Calculated properties

crystal; system; method; remark; mean high-frequency relative permittivity
dual cation-doped m-HfO2 (P21/c) with Y on 12.5% and Ce on 6.25% of cation sites and charge-compensating vacancies on 3.12% of O sites; zero stress, one Hf26Y4Ce2O62 special quasirandom structure (SQS); LDA; not checked against measurements; 4.97
t-phase ZrO2 (space group P42/nmc) with 6.25 cation% Ce; epitaxial constraint: polar phase (111), biaxial strain -1%, orientation of lowest energy for this phase, 1 SQS, Zr30Ce2O64; r²SCAN+rVV10; not checked against measurements; 5.23
Hf0.5Zr0.5O2:Al,F (P21/c monoclinic) with 3.12% cation-site Al and 1.56% anion-site F; zero stress, one Zr16Hf15AlO63F special quasirandom structure (SQS); r2SCAN; not checked against measurements; 4.63
t-HfO2:Sc (P42/nmc) with 12.5% Sc on the cation sublattice and 3.12% charge-compensating V_O on the O sublattice; epitaxial constraint: polar phase (111), biaxial strain 0%, orientation of lowest energy for this phase, 1 SQS, Hf28Sc4O62; r2SCAN; "not checked against measurements; the tetragonal cell is distorted, and is tetragonal only on average"; 4.65